Calculated properties

Crystal, Space group, Case, Method, CBM effective mass [m0]
BaHgO₂, R3̄m, uniaxial strain ε = +2.4% along [11̄00], DFT-LDA, 0.55
matlockite-type BaFI, -, -, PBEsol+D3(BJ), 0.45